Calculated properties

transition-state theory on rev-vdW-DF2//r2SCAN+rVV10 predicts that the reaction O-H* + Si(nPr)Cl3 → O-Si(nPr)Cl2* + HCl (Si(nPr)Cl3 = trichloro(propyl)silane) on methylated amorphous SiO₂ with 2.8 Si-CH₃/nm² and 1.4 OH/nm² (model of SiOCH) (1.45 nm² supercell, gas pressure 10 Pa) (remark: this method missed its lab check on sticking probabilities; one patch of a glass that a learned potential made; the slab may have a lower form) has an activation energy for reaction out of the adsorbed state from the Arrhenius equation at 250 °C of 1.08 eV, a log10(k/s⁻¹) from the adsorbed state at 250 °C of 0.7, a log10 of the reverse rate constant in s⁻¹ at 250 °C of -1.7 and a log10 of the fraction of impinging molecules that react at 250 °C of -11.7. transition-state theory on r2SCAN+rVV10 gives the reaction C4H9S* + NH3 → BuSH + NH2* at a full inhibitor layer of butanethiol (bound by BuSH → C4H9S* + ½ H2; 5.7 per nm²) on pristine Ru(0001) (1.57 nm² supercell, gas pressure 10 Pa) (remark: this method missed its lab check on layers' densities and losses; a higher saddle may lie on the way; includes a rearrangement of the surface) an activation energy for reaction out of the adsorbed state from the Arrhenius equation at 250 °C of 1.21 eV, a log10 of the prefactor of the reaction from the adsorbed state in s⁻¹ at 250 °C of 12.9 and a log10(k/s⁻¹) from the adsorbed state at 250 °C of 1.3. transition-state theory on r2SCAN+rVV10 gives the reaction HfCl4 → HfCl3* + Cl* at a full inhibitor layer of diethyl sulfide (bound by Et2S → C2H5S* + C2H5*; 2.7 per nm²), less one molecule per cell, on pristine W(110) (1.48 nm² supercell, gas pressure 10 Pa) (remark: not checked against measurements; with estimated vibrations) an activation energy for reaction out of the adsorbed state from the Arrhenius equation at 250 °C of 0.46 eV, a log10 of the prefactor of the reaction from the adsorbed state in s⁻¹ at 250 °C of 13.1, a log10(k/s⁻¹) from the adsorbed state at 250 °C of 8.7, a log10 of the reverse rate constant in s⁻¹ at 250 °C of 11.7 and a log10 of forward reaction events per site per second at 250 °C, disregarding the reverse reaction of 4.1. transition-state theory on r2SCAN+rVV10 gives the reaction NH2* + Si(nBu)(OH)3 → C4H11O3Si* + NH3 (Si(nBu)(OH)3 = butyltrihydroxysilane) on a-Si₃N₄ slab terminated by NH₂ (4.3 nm⁻²) and NH (4.3 nm⁻²) (1.16 nm² supercell, gas pressure 10 Pa) (remark: this method missed its lab check on sticking probabilities; its edge-sharing tetrahedra may be unusually reactive; one patch of a glass that a learned potential made; the slab has a lower form; with estimated vibrations) an activation energy for reaction out of the adsorbed state from the Arrhenius equation at 250 °C of 1.11 eV, a log10 of the prefactor of the reaction from the adsorbed state in s⁻¹ at 250 °C of 12.3, a log10(k/s⁻¹) from the adsorbed state at 250 °C of 1.6, a log10 of the reverse rate constant in s⁻¹ at 250 °C of -0.9 and a log10 of the fraction of impinging molecules that react at 250 °C of -5.6. transition-state theory on rev-vdW-DF2//r2SCAN+rVV10 gives the reaction O-H* + Ru(tmm)(CO)3 → O-Ru(CO)3(tmm·H)* (Ru(tmm)(CO)3 = tricarbonyl(trimethylenemethane)ruthenium) at a full inhibitor layer of (dimethylamino)trimethylsilane (bound by SiMe3(NMe2) + H* → SiC3H9* + C2H7N; 2.7 per nm²) on a-Al₂O₃ with an OH site density of 7.2 sites/nm² (1.11 nm² supercell, gas pressure 10 Pa) (remark: not checked against measurements; one patch of a glass that a learned potential made; the slab has a lower form; with estimated vibrations) an activation energy for reaction out of the adsorbed state from the Arrhenius equation at 250 °C of 2.79 eV, a log10(k/s⁻¹) from the adsorbed state at 250 °C of -14.9, a log10 of the reverse rate constant in s⁻¹ at 250 °C of 6.3 and a log10 of forward reaction events per site per second at 250 °C, disregarding the reverse reaction of -23.8.